bismuth arsenide (Bi2As) in Imma, #74 / r2SCAN+rVV10 / magnetic moment per atom 0.00 μ_B/atom
ilmenite lithium niobate / r2SCAN / magnetic moment per atom 0.00 μ_B/atom
cesium zinc scandium sulfide (CsZnScS3) in R3m, #160 / r2SCAN+rVV10 / magnetic moment per atom 0.00 μ_B/atom
stannite Cu2ZnSiTe4 / HSE06 / magnetic moment per atom 0.00 μ_B/atom
selenium monosulfide in P3_221, #154 / vdW-DF-cx / magnetic moment per atom 0.00 μ_B/atom
Rh2Pt intermetallic in Immm, #71 / r2SCAN / magnetic moment per atom 0.00 μ_B/atom
monoclinic bismuth titanate / r2SCAN+U / magnetic moment per atom 0.00 μ_B/atom
aluminum molybdenum oxide (AlMoO3) in R3c, #161 / r2SCAN+U / magnetic moment per atom 0.00 μ_B/atom
mercury nickel manganese oxide (HgNiMn2O6) in R3, #146 / r2SCAN+U / magnetic moment per atom 0.00 μ_B/atom
Ag2CuAsSe4 in I-42m, #121 / HSE06 / magnetic moment per atom 0.00 μ_B/atom
Rb7Na3Er4(IO3)F21 in R3m / r2SCAN+rVV10 (remark: 4f moments left out) / magnetic moment per atom 0.00 μ_B/atom
cobalt rhodite in Pnma, #62 / r2SCAN+U / magnetic moment per atom 0.00 μ_B/atom